Q: What does r²SCAN give for an O atom (bonded to 1 In, 1 Ga and 1 Zn; 3.04 Å from the defect) at an O vacancy holding one H (charge +1; as H on metal; the missing O was bonded to 2 In, 1 Ga and 1 Zn; nearest metals Ga at 2.0 Å, In at 2.3 Å, In at 2.5 Å, Zn at 2.5 Å and In at 3.4 Å) in amorphous In-Ga-Zn oxide (In:Ga:Zn = 5:1:3) (remark: not checked against measurements; a learned potential made the glass; without the cell's charged background, about 0.2 eV higher per unit of positive charge; with the core hole its sign may differ)?
A: The O 1s binding energy shift in the initial-state approximation, relative to the O mean in the pristine film is 0.22 eV and the initial-state O 1s core-level shift (CLS) from the same atom's binding energy in the pristine structure is 0.20 eV.

Task: estimate the ωB97M-V//ωB97X-D3(BJ) result for the gas-phase dissociative electron attachment e⁻ + Ta(NtBu)Br → TaBr⁻ + NtBu (remark: not checked against measurements; a ground state's spin is unsure; spin-contaminated).
Answer: thermochemical onset at 0 K 4.54 eV

Q: What does r²SCAN give for an O atom (bonded to 1 In, 1 Ga and 1 Zn; 3.04 Å from the defect) at interstitial H (charge -1; as a hydroxyl; nearest metals Zn at 2.4 Å, Zn at 2.5 Å, In at 2.6 Å, In at 2.6 Å and In at 2.7 Å) in amorphous In-Ga-Zn-O (In:Ga:Zn = 2:1:3) (remark: such values missed their lab check; a learned potential made the glass; metals trap two of the electrons, and in HSE06 such forms are almost never as stable as charge +1; includes a lasting rearrangement of the glass)?
A: The C_Q (e²qQ/h) of ¹⁷O is -5.32 MHz and the asymmetry η_Q of the quadrupole coupling tensor is 0.77.

Q: What does ωB97X-D3(BJ) give for the gas-phase reaction Si(CH3)3(OCH3) + Si(NH2)(OSiH3)3 → Si(CH3)3(NHSi(OSiH3)3) + CH3OH (second reactant: a molecular model of an amino group on oxide; surface modeled: silicon oxynitride)?
A: The ΔS‡(298 K, 1 bar) relative to separated reactants on the singlet surface is -252.4 J/(mol K) and the ZPE(TS) − ΣZPE(isolated reactants) for the singlet path is 16.6 kJ mol⁻¹.

Task: estimate the RPBE on rescaled r²SCAN geometries result for a free-standing 1.53 nm diameter [110] nanowire of IrAl (space group Pm-3m) (58-atom Al29Ir29 repeat unit) (remark: not checked against measurements).
Answer: energy per atom relative to the bulk crystal at 0 K 0.511 eV per atom and excess energy per unit nominal surface area at 0 K 2.28 J m⁻²

Task: estimate the HSE06 result for a-InGaZnO4 containing one V_O (5 sites averaged, 1 Ga and 2 Zn around the O site, E_F at the conduction band minimum, chemical potential referenced to ½O2) (remark: a learned potential made the glass; not checked against measurements).
Answer: formation energy of the defect in the +2 charge state 3.33 eV

Task: estimate the a collision-limit estimate on ωB97M(2)//PBE0-D3(BJ) with Lindemann falloff result for the gas-phase reaction Ir(CH2CHCHCH2)Cp → Ir(CH2CHCHCH2) + Cp (remark: not checked against measurements).
Answer: log10(k_max / s⁻¹) at 300 °C in 100 Pa N2, with k_max an upper bound on the rate constant -30.2

Q: What does RPBE on r²SCAN+rVV10 geometries give for a wurtzite-phase ZnO (0001) layer between two grounded N-terminated NbN (111) contacts (single-domain slab with 8 cation planes, NbN in the NaCl structure strained to fit it, atomically abrupt interfaces) (remark: the same calculation in r2SCAN+rVV10 missed its lab check; an electrode reconstructed; sensitive to the k-mesh; carriers spilled into the film in r2SCAN+rVV10, so barriers and fields reflect a pinned band edge, not the interface; includes any change in the interface's bonding)?
A: The Φ_n(P away from electrode) − Φ_n(P toward electrode) is -0.52 eV.

Q: What does r²SCAN-D4//ωB97X-D3(BJ) give for the protolytic elimination of HF from MoF6 + HCOOH to form Mo(HCOO)F5 in the gas phase (remark: the same calculation in ωB97M-V missed its lab check on transition metals' reaction enthalpies)?
A: The ΔH_rxn at 298 K is 41.9 kJ mol⁻¹.

Q: What does PBEsol give for Ir on W's site in W (space group Im-3m) (remark: this method missed its lab check)?
A: The diagonal component of the isotropic elastic dipole tensor, P_11 = P_22 = P_33 (positive for lattice expansion) is -2.6 eV.

Task: estimate the r²SCAN+rVV10 result for Hf0.5Zr0.5O2:Mg (Pca2₁, 3.12% cation-site substitution, 1.56% of O sites vacant for charge balance) ((111) thin film, in-plane biaxial strain +2%, one Zr16Hf15MgO63 quasirandom supercell, homogeneous ferroelectric switching along the polar/spacer layer-exchange path) (remark: another path to the same state is lower).
Answer: transition-state cell volume normalized per cation site 35.83 Å^3 and calculated band gap (at the transition state) 4.32 eV

Q: What does LDA give for ZrO2 in the polar orthorhombic Pca2_1 structure with Al replacing 3.12% and Sc replacing 3.12% of the cations, charge-balanced by vacancies on 1.56% of the O sites (no applied stress, Zr30AlScO63 quasirandom supercell (one configuration), homogeneous reversal via polar-spacer layer interchange) (remark: not checked against measurements)?
A: The ΔE_sw (switching barrier) is 37.8 meV per formula unit, the relative energy of the reversed state (initial state = 0, dopants not redistributed) is 24.8 meV per formula unit and the spontaneous polarization P_s (half the switched charge along c) is 50.2 μC/cm2.

Task: estimate the LC-ωPBE-D3(BJ)/SMD//B3LYP-D4 result for the aqueous cleavage of the Si-N bond of Si(OH)3-NH2 (a cluster model of silicon nitride) by HF with HCl (3 further explicit waters, etchant at 1 mol/L, its parts already together, associative path) (remark: this method missed its lab check; the change with temperature is unreliable; ωB97M-V's Si-N barriers are far below those from measured etch rates).
Answer: log10 of the pseudo-first-order Eyring rate constant per bond in s⁻¹ at 80 °C and 1 mol/L preassociated etchant 9.2

Task: estimate the DD-r²SCAN result for a Mg atom occupying a Hf lattice site (Mg_Hf) in monoclinic HfO2 (space group P21/c) (total spin moment of 0 μB in the 0 charge state and 1 μB in the -1 charge state) (remark: one charge is never the lowest (negative U)).
Answer: (0/1-) level relative to the valence band maximum 1.79 eV and (0/1-) level's depth below the conduction band minimum 4.79 eV

Q: What does LC-ωPBE give for an N dangling bond (backed by two Al and one Ga) near the interface of Si3N4 on the polar faces of Al0.25Ga0.75N (0.8 Å into the Al0.25Ga0.75N from interface 2, the N face, (000-1), of Al0.25Ga0.75N against Si3N4, total charge 0, reaction: N• + H2 → N-H + H) (remark: one path at one site in one model; the released atom ends up bonded, not free; not checked against measurements)?
A: The relative energy of the transition state (zero: separated neutral dangling bond and H2 gas molecule) is 0.47 eV and the reaction energy ΔE_r with non-interacting reactants and non-interacting products is -0.41 eV.

Q: What does one-shot HSE06 on r²SCAN+rVV10 orbitals and geometries give for a slab model of the monoclinic ZrO2 (111) surface (P21/c, free-standing, 6 cation layers) (zero adsorbate coverage) (remark: this method missed its lab check; the k-mesh can miss a band edge)?
A: The ionization energy from the bulk VBM averaged over both surfaces is 7.96 eV.